Calculated properties

pristine Cu(111), reaction Ru(PhEt)(Et-chd) → Ru(Et-chd)* + PhEt* (Ru(PhEt)(Et-chd) = (1-ethyl-1,4-cyclohexadiene)(ethylbenzene)ruthenium), supercell area 1.48 nm², p_gas = 10 Pa by transition-state theory on r²SCAN+rVV10 (remark: this method missed its lab check on sticking probabilities; the saddle may be that of another motion) => Arrhenius activation energy of the reaction from the adsorbed state (250 °C) 0.83 eV, log10 of the prefactor of the reaction from the adsorbed state in s⁻¹ (250 °C) 12.7, log10 of the rate constant of the reaction from the adsorbed state in s⁻¹ (250 °C) 4.7, log10 of the reverse rate constant in s⁻¹ (250 °C) 0.1, log10 of the forward rate per site in s⁻¹, ignoring the reverse reaction (250 °C) 3.0
bare Ru(0001), reaction [C4H10O3Si]H* + RuO4 → [C4H10O3Si]ORuO2(OH)* at a full inhibitor layer of butyltrihydroxysilane (bound by Si(nBu)(OH)3 → SiC4H11O3* + ½ H2; 5.1 per nm²), 1.57 nm² cell, gas at 10 Pa by transition-state theory on optB88-vdW//r²SCAN+rVV10 (remark: not checked against measurements; the adsorbed precursor is ionized, so this holds only at about one per cell; with estimated vibrations) => log10 of the rate constant of the reaction from the adsorbed state in s⁻¹ (250 °C) -2.4
model native oxide of W: a-WO₃, 4.1 OH nm⁻², reaction O-H* + MoCl5 → O-MoCl4* + HCl at a full inhibitor layer of acetic acid (bound by AcOH + OH* → C2H3O2* + H2O; 3.4 per nm²), less one molecule per cell,, supercell area 1.46 nm², p_gas = 10 Pa by transition-state theory on r²SCAN+rVV10 (remark: not checked against measurements; a product has no bond to the surface, and might desorb; an unconfirmed saddle; may be too low, as electrons probably enter the slab's coarsely sampled conduction band; one patch of a glass that a learned potential made; with estimated vibrations) => log10 of the net rate per site in s⁻¹, ignoring competing reactions (250 °C) -4.2, log10 of the net rate per site in s⁻¹, ignoring competing reactions (400 °C) -3.4, log10 of the net rate per site in s⁻¹, ignoring competing reactions (550 °C) -2.8
bare C54-phase TiSi₂(001), reaction HfCp(OMe)3 → Hf(OMe)3* + C5H5* (HfCp(OMe)3 = (cyclopentadienyl)trimethoxohafnium), supercell area 1.57 nm², p_gas = 10 Pa by transition-state theory on r²SCAN+rVV10 (remark: this method missed its lab check on sticking probabilities; a higher saddle may lie on the way; other bonds change too; the product can fall back, so it assumes a further step that takes 1 s; the saddle may be that of another motion; the slab has a lower form; with estimated vibrations) => log10 of the net rate per site in s⁻¹, ignoring competing reactions (150 °C) -3.3, log10 of the net rate per site in s⁻¹, ignoring competing reactions (250 °C) -2.5, log10 of the net rate per site in s⁻¹, ignoring competing reactions (350 °C) -2.0, log10 of the net rate per site in s⁻¹, ignoring competing reactions (450 °C) -1.6
pristine amorphous Al₂O₃, reaction Ru(tmm)(CO)3 → Ru(tmm)(CO)2* + CO (Ru(tmm)(CO)3 = tricarbonyl(trimethylenemethane)ruthenium) at a full inhibitor layer of aniline (bound by aniline → C6H6N* + H*; 2.7 per nm²), less one molecule per cell,, supercell area 1.11 nm², p_gas = 10 Pa by transition-state theory on HSE06-D3(BJ)//r²SCAN+rVV10 (remark: not checked against measurements; an unconfirmed saddle; one patch of a glass that a learned potential made; with estimated vibrations) => Arrhenius activation energy of the reaction from the adsorbed state (250 °C) 2.06 eV, log10 of the rate constant of the reaction from the adsorbed state in s⁻¹ (250 °C) -5.7, log10 of the reverse rate constant in s⁻¹ (250 °C) 11.6, log10 of the reaction probability per collision (250 °C) -13.9
bare TiN(100), (cyclopentadienyl)tris(dimethylamido)zirconium adsorbed on a full inhibitor layer of aniline (bound by aniline → C6H6N* + ½ H2; 4.5 per nm²), less one molecule per cell,, 1.78 nm² cell by transition-state theory on r²SCAN+rVV10 (remark: not checked against measurements; with estimated vibrations) => Arrhenius activation energy of molecular desorption (250 °C) 0.67 eV, log10 of the prefactor of molecular desorption in s⁻¹ (250 °C) 19.0, log10 of the rate constant of molecular desorption in s⁻¹ (150 °C) 11.0, log10 of the rate constant of molecular desorption in s⁻¹ (250 °C) 12.6
pristine W(110), reaction C8H17S* + H2O → OctSH + OH* at a full inhibitor layer of 1-octanethiol (bound by OctSH → C8H17S* + ½ H2; 6.1 per nm²), supercell area 1.48 nm², p_gas = 10 Pa by transition-state theory on rev-vdW-DF2//r²SCAN+rVV10 (remark: r2SCAN+rVV10 missed its lab check on layers' densities and losses; a higher saddle may lie on the way; other bonds change too) => log10 of the net rate per site in s⁻¹, ignoring competing reactions (150 °C) -16.9, log10 of the net rate per site in s⁻¹, ignoring competing reactions (250 °C) -12.0, log10 of the net rate per site in s⁻¹, ignoring competing reactions (350 °C) -8.7, log10 of the net rate per site in s⁻¹, ignoring competing reactions (450 °C) -6.8
θ-TaN(0001) slab with a complete layer of NH sitting where the next N atoms would be, tetrakis(dimethylamido)hafnium adsorbed, A = 0.89 nm² per cell by transition-state theory on rev-vdW-DF2//r²SCAN+rVV10 (remark: not checked against measurements; a structure isn't fully relaxed; its electronic state is in doubt) => Arrhenius activation energy of molecular desorption (250 °C) 0.69 eV, log10 of the rate constant of molecular desorption in s⁻¹ (150 °C) 11.3, log10 of the rate constant of molecular desorption in s⁻¹ (250 °C) 12.9
amorphous SiO₂ with Si-bound CH₃ groups at an areal density of 4.1 nm⁻², (1-ethyl-1,4-cyclohexadiene)(ethylbenzene)ruthenium adsorbed, supercell area 1.45 nm², p_gas = 10 Pa by transition-state theory on rev-vdW-DF2//r²SCAN+rVV10 (remark: not checked against measurements; one patch of a glass that a learned potential made; the slab may have a lower form) => log10 of the equilibrium fractional coverage by the intact molecule, ignoring reactions (250 °C) -8.9
2×1 reconstruction of Si(100) with one NH₂ and one H coadsorbed on each dimer and NH₂ at the same end of every dimer in a row, reaction N-H* + HfCl4 → N-HfCl3* + HCl, A = 1.18 nm² per cell by r²SCAN+rVV10 (remark: this method missed its lab check on barriers) => activation barrier (from the adsorbed state) 1.20 eV, transition-state energy (relative to the separated reactants) -0.63 eV
amorphous HfO₂ with 6.7 OH/nm², reaction O-H* + HfCl4 → O-HfCl3* + HCl at a full inhibitor layer of 1,2-ethanedithiol (bound by ethanedithiol + OH* → C2H5S2* + H2O; 3.3 per nm²), supercell area 1.19 nm², p_gas = 10 Pa by transition-state theory on optB88-vdW//r²SCAN+rVV10 (remark: not checked against measurements; an unconfirmed saddle; one patch of a glass that a learned potential made; the separated products may be too high; with estimated vibrations) => log10 of the net rate per site in s⁻¹, ignoring competing reactions (150 °C) -1.4, log10 of the net rate per site in s⁻¹, ignoring competing reactions (250 °C) -1.1, log10 of the net rate per site in s⁻¹, ignoring competing reactions (350 °C) -1.1
Mo(110), with half a layer of O in threefold hollows (2×1), reaction Ru(EtCp)2 → C14H17Ru* + H* (by C-H scission, on the surface's metal atoms; Ru(EtCp)2 = bis(ethylcyclopentadienyl)ruthenium), 1.12 nm² cell, gas at 10 Pa by transition-state theory on optB88-vdW//r²SCAN+rVV10 (remark: r2SCAN+rVV10 missed its lab check on sticking probabilities) => Arrhenius activation energy of the reaction from the adsorbed state (250 °C) 0.66 eV, log10 of the rate constant of the reaction from the adsorbed state in s⁻¹ (250 °C) 6.3, log10 of the reverse rate constant in s⁻¹ (250 °C) 6.0, log10 of the reaction probability per collision (250 °C) -0.8